Computed values

hybrid DFT (HSE06) run on C_i near the SiO2/4H-SiC(0001) and (000-1) interfaces (structure model 3), 4.9 Å into the amorphous SiO2 from interface 1, the Si face, (0001), of 4H-SiC against SiO2, bonded to 1 O + 1 Si at charge +2, bonded to 1 O + 2 Si at charge -1 (remark: one site in one model; a metastable level; includes a wider rearrangement of the stack; the defect moves or rebonds away from this site; not converged with the cell's size; its depth differs with its charge; this method missed its lab check; includes rebonding) finished: Franck–Condon level for +2 → +1 above the valence band top of 4H-SiC = 2.71 eV, reorganisation energy released in charge state +1 after vertical charge transition from +2 = 2.13 eV, offset ΔQ of the potential energy minima in the configuration coordinate diagram, +2/+1 = 21.7 amu^½ Å